## H at the (10-13)[1-210] symmetric tilt grain boundary in hcp Ru, 1.5 solute atoms per nm²
r2SCAN results
remark: this method missed its lab check
segregation energy from its most stable site in bulk Ru (negative if bound) (most stable site): -0.24 eV